First-principles data

Q: What does r2SCAN+rVV10 give for a free film of body-centred tetragonal (P42/mnm) AlN (bare, from bulk and surface energies alone) (remark: this method missed its lab check)?
A: The thickness below which it is more stable than the wurtzite (P63mc) phase (at that phase's density) is 2.5 nm.